orthorhombic CSi7 (space group Pmm2) | PBEsol | modulus of rigidity (Hill average): 68.58 GPa | modulus of elasticity (Hill average): 169.3 GPa | Poisson's ratio (Voigt–Reuss–Hill average): 0.234 | HV (empirical estimate): 10.36 GPa | aggregate compressional wave velocity VP: 8.846 km s⁻¹ | transverse elastic wave velocity in the polycrystal: 5.211 km s⁻¹
tetragonal AuCuAl2Se4 (space group I-4) | SevenNet-l3i5 (machine-learned potential) | modulus of rigidity (Hill average): 17.84 GPa | modulus of elasticity (Hill average): 48.80 GPa | elastic tensor component C11: 77.38 GPa | elastic tensor component C12: 52.48 GPa | elastic tensor component C13: 54.04 GPa | elastic tensor component C33: 79.57 GPa
trigonal Hg4SSeTe2 (space group P3m1) | PET-MAD-S 1.6 (machine-learned potential) | modulus of rigidity (Hill average): 11.61 GPa | modulus of elasticity (Hill average): 31.89 GPa | elastic tensor component C11: 57.27 GPa | elastic tensor component C12: 35.48 GPa | elastic tensor component C13: 30.85 GPa | elastic tensor component C33: 70.60 GPa
monoclinic Ba4SbAs3O14 (space group C2/m) | SevenNet-l3i5 (machine-learned potential) | modulus of rigidity (Hill average): 70.11 GPa | modulus of elasticity (Hill average): 176.0 GPa | maximum zone-centre vibrational frequency of the computational cell: 716.9 cm⁻¹ | Poisson's ratio (Voigt–Reuss–Hill average): 0.255 | aggregate compressional wave velocity VP: 5.967 km s⁻¹ | transverse elastic wave velocity in the polycrystal: 3.421 km s⁻¹
tetragonal Pb7SnTe8 (space group P4/mmm) | PET-OMat-S (machine-learned potential) | modulus of rigidity (Hill average): 17.99 GPa | modulus of elasticity (Hill average): 46.43 GPa | elastic tensor component C11: 91.25 GPa | elastic tensor component C12: 9.62 GPa | elastic tensor component C13: 9.73 GPa | elastic tensor component C33: 91.44 GPa
cubic LiCaCoH6 (space group F-43m) | MACE-MPA-0 (machine-learned potential) | modulus of rigidity (Hill average): 28.68 GPa | modulus of elasticity (Hill average): 72.55 GPa | elastic tensor component C11: 99.43 GPa | elastic tensor component C12: 27.45 GPa | elastic tensor component C44: 24.62 GPa | Poisson's ratio (Voigt–Reuss–Hill average): 0.265
Pt6MgAl (space group Fm-3m) | EAM (force field) | modulus of rigidity (Hill average): 59.13 GPa | modulus of elasticity (Hill average): 163.8 GPa | maximum zone-centre vibrational frequency of the computational cell: 404.8 cm⁻¹ | Poisson's ratio (Voigt–Reuss–Hill average): 0.385 | aggregate compressional wave velocity VP: 4.372 km s⁻¹ | transverse elastic wave velocity in the polycrystal: 1.888 km s⁻¹
trigonal LuScCu2O4 (space group P-3m1) | PBEsol | modulus of rigidity (Hill average): 40.99 GPa | modulus of elasticity (Hill average): 112.0 GPa | elastic tensor component C11: 201.9 GPa | elastic tensor component C12: 70.86 GPa | elastic tensor component C13: 106.2 GPa
Li2Sr2PAs (space group P-6m2) | MACE-MPA-0 (machine-learned potential) | modulus of rigidity (Hill average): 30.75 GPa | modulus of elasticity (Hill average): 74.72 GPa | elastic tensor component C11: 94.13 GPa | elastic tensor component C12: 25.40 GPa | elastic tensor component C13: 24.10 GPa | elastic tensor component C33: 64.28 GPa
GaAlBiSb (space group Cc) | PET-MAD-S 1.6 (machine-learned potential) | modulus of rigidity (Hill average): 25.91 GPa | modulus of elasticity (Hill average): 65.56 GPa | maximum zone-centre vibrational frequency of the computational cell: 307.4 cm⁻¹ | formation energy referenced to the I-42d phases of GaAlBi2 and GaAlSb2: 4.200 meV atom⁻¹ | Poisson's ratio (Voigt–Reuss–Hill average): 0.265 | aggregate compressional wave velocity VP: 3.744 km s⁻¹
orthorhombic Mo2IrRh (space group Cmmm) | PET-OMat-S (machine-learned potential) | modulus of rigidity (Hill average): 149.9 GPa | modulus of elasticity (Hill average): 381.3 GPa | Poisson's ratio (Voigt–Reuss–Hill average): 0.272 | aggregate compressional wave velocity VP: 5.927 km s⁻¹ | transverse elastic wave velocity in the polycrystal: 3.319 km s⁻¹ | Debye temperature from elastic wave velocities: 447.4 K
Mg3Hg2Se5 (space group I-4m2) | PET-MAD-S 1.6 (machine-learned potential) | modulus of rigidity (Hill average): 16.08 GPa | modulus of elasticity (Hill average): 43.30 GPa | elastic tensor component C11: 72.21 GPa | elastic tensor component C12: 27.82 GPa | elastic tensor component C13: 41.32 GPa | elastic tensor component C33: 57.66 GPa
ZrSi2C3 (space group Imm2) | PBEsol | modulus of rigidity (Hill average): 58.16 GPa | modulus of elasticity (Hill average): 158.1 GPa | Poisson's ratio (Voigt–Reuss–Hill average): 0.359 | aggregate compressional wave velocity VP: 7.916 km s⁻¹ | transverse elastic wave velocity in the polycrystal: 3.713 km s⁻¹
hexagonal Ti5In (space group P-62m) | SevenNet-l3i5 (machine-learned potential) | modulus of rigidity (Hill average): 7.31 GPa | modulus of elasticity (Hill average): 21.44 GPa | elastic tensor component C11: 112.2 GPa | elastic tensor component C12: 110.4 GPa | elastic tensor component C13: 92.91 GPa | elastic tensor component C33: 148.9 GPa
orthorhombic CdSiPBi (space group I212121) | PBEsol | modulus of rigidity (Hill average): 21.96 GPa | modulus of elasticity (Hill average): 58.10 GPa | maximum zone-centre vibrational frequency of the computational cell: 412.7 cm⁻¹ | Poisson's ratio (Voigt–Reuss–Hill average): 0.323 | aggregate compressional wave velocity VP: 3.726 km s⁻¹ | transverse elastic wave velocity in the polycrystal: 1.907 km s⁻¹
tetragonal YNb2Ge2 (space group I4/mmm) | PET-OMat-S (machine-learned potential) | modulus of rigidity (Hill average): 38.19 GPa | modulus of elasticity (Hill average): 103.7 GPa | elastic tensor component C11: 139.7 GPa | elastic tensor component C12: 132.5 GPa | elastic tensor component C13: 79.85 GPa | elastic tensor component C33: 237.9 GPa
tetragonal Ga2MoWO8F2 (space group P-4m2) | PET-OMat-S (machine-learned potential) | modulus of rigidity (Hill average): 39.80 GPa | modulus of elasticity (Hill average): 102.3 GPa | maximum zone-centre vibrational frequency of the computational cell: 954.6 cm⁻¹ | Poisson's ratio (Voigt–Reuss–Hill average): 0.284 | aggregate compressional wave velocity VP: 5.118 km s⁻¹ | transverse elastic wave velocity in the polycrystal: 2.808 km s⁻¹
monoclinic B3PAsSb (space group Cm) | PET-OMAD-S (machine-learned potential) | modulus of rigidity (Hill average): 98.12 GPa | modulus of elasticity (Hill average): 236.8 GPa | Poisson's ratio (Voigt–Reuss–Hill average): 0.207 | HV (empirical estimate): 14.82 GPa | aggregate compressional wave velocity VP: 7.210 km s⁻¹ | transverse elastic wave velocity in the polycrystal: 4.384 km s⁻¹
cubic KPN2 (space group Fd-3m) | r2SCAN | modulus of rigidity (Hill average): 118.2 GPa | modulus of elasticity (Hill average): 293.0 GPa | elastic tensor component C11: 278.2 GPa | elastic tensor component C12: 142.1 GPa | elastic tensor component C44: 171.1 GPa
trigonal Ir2In3 (space group P-3m1) | PET-OMat-S (machine-learned potential) | modulus of rigidity (Hill average): 47.97 GPa | modulus of elasticity (Hill average): 127.3 GPa | elastic tensor component C11: 185.5 GPa | elastic tensor component C12: 94.34 GPa | elastic tensor component C13: 81.58 GPa | elastic tensor component C33: 217.0 GPa
Sr2AuAs (space group R-3m) | MACE-MPA-0 (machine-learned potential) | modulus of rigidity (Hill average): 12.70 GPa | modulus of elasticity (Hill average): 33.55 GPa | elastic tensor component C11: 58.19 GPa | elastic tensor component C12: 21.93 GPa | elastic tensor component C13: 25.03 GPa | elastic tensor component C33: 32.43 GPa
orthorhombic Ba2Ir2RhAuB4 (space group C222) | PET-OMat-S (machine-learned potential) | modulus of rigidity (Hill average): 52.14 GPa | modulus of elasticity (Hill average): 131.8 GPa | Poisson's ratio (Voigt–Reuss–Hill average): 0.264 | aggregate compressional wave velocity VP: 4.217 km s⁻¹ | transverse elastic wave velocity in the polycrystal: 2.387 km s⁻¹ | Debye temperature from elastic wave velocities: 300.5 K
tetragonal YPd5Ge (space group P4/mmm) | PET-OMAD-S (machine-learned potential) | modulus of rigidity (Hill average): 56.97 GPa | modulus of elasticity (Hill average): 151.1 GPa | elastic tensor component C11: 208.6 GPa | elastic tensor component C12: 122.1 GPa | elastic tensor component C13: 106.9 GPa | elastic tensor component C33: 214.4 GPa
monoclinic InGaV2O8 (space group C2/m) | PET-OMAD-S (machine-learned potential) | modulus of rigidity (Hill average): 48.81 GPa | modulus of elasticity (Hill average): 123.8 GPa | maximum zone-centre vibrational frequency of the computational cell: 933.1 cm⁻¹ | formation energy referenced to the Cmcm phases of InVO4 and GaVO4: 0.851 meV atom⁻¹ | Poisson's ratio (Voigt–Reuss–Hill average): 0.268 | aggregate compressional wave velocity VP: 5.802 km s⁻¹